First-principles data

| Crystal | Symmetry | Method | Result |
|---|---|---|---|
| Ag$_{2}$HgSnSe$_{4}$ | I222 | HSE06 | calculated min. direct gap 1.26 eV |
| BaV2H5O | I41md | r2SCAN | cell volume per atom 11.2 Å³ per atom |
| U$_{3}$NiRu$_{2}$Al$_{3}$ | P$\bar{6}$2m | the free ion's multiplets | μ$_{eff}$ (free f ion, 300 K) 3.7 Bohr magnetons |
| Pb$_{2}$IClF$_{2}$ | P4mm | r²SCANh | calculated electronic band gap 3.43 eV |
| Na2MnZrSe4 | I-4 | r2SCAN | maximum local magnetic moment 4.29 Bohr magnetons; magnetization 0.00 T; energy by which FM order is favored over the best competing order -3.7 meV per magnetic atom |
| GaSi$_{3}$P | Cc | r2SCAN | density ρ 3.06 g/cm3; decomposition energy ΔE$_{d}$ (compound minus competing phases) 102 meV atom⁻¹; cohesion energy 4.15 eV atom⁻¹ |
| K$_{2}$NiCl$_{6}$ | P4/mmm | HSE06 | calculated min. direct gap 3.85 eV |
| (H$_{3}$O)$_{2}$MnF$_{6}$ | P321 | r²SCAN+rVV10 | maximum local magnetic moment 2.43 Bohr magnetons; magnetization 0.00 T; energy by which FM order is favored over the best competing order -1 meV per magnetic atom |
| Zr$_{2}$AlSi$_{2}$ | P4/mbm | r2SCAN | cell volume per atom 17.2 Å³ per atom |
| Li$_{3}$TaS$_{4}$ | I$\bar{4}$3m | HSE06 | ΔE$_{f}$ -1.17 eV atom⁻¹ |
| BaXeF$_{8}$ | I$\bar{4}$ | HSE06 | calculated electronic band gap 5.13 eV |
| Mn$_{2}$FeF$_{6}$ | C2/m | PBE | cell volume per atom 12.9 Å³ per atom |